Computed values

HSE06 predicts that rhombohedral CdTlN3O6 (R3) has a calculated band gap of 3.93 eV.
HSE06 predicts that BaZn2Bi2 (I4/mmm) has a calculated band gap of 0.00 eV.
PBEsol gives monoclinic Y8CoAg2 intermetallic (C2/m) (+1.5% uniaxial strain along [001]) a calculated band gap of 0.00 eV.
r2SCAN predicts that monoclinic AlBiO3 (aluminum bismuth oxide) (C2/m) (-2% biaxial strain in the (001) plane) has a calculated band gap of 2.72 eV.
B3LYP gives rhombohedral Be2Zn3S3Te2 (R3m) a calculated band gap of 1.89 eV.
In experiments on Cr2AlC (MAX phase, P63/mmc), the band gap is 0 eV (a metal, no gap). HSE06 predicts that Cr2AlC (R3m) has a calculated band gap of 0.00 eV.
PBEsol+SOC predicts that tetragonal PtRh4 intermetallic (I4/m) has a calculated band gap of 0.00 eV.
HSEsol+SOC gives Zr2Te (Cmcm) (-3% biaxial strain in the (010) plane) a calculated band gap of 0.00 eV.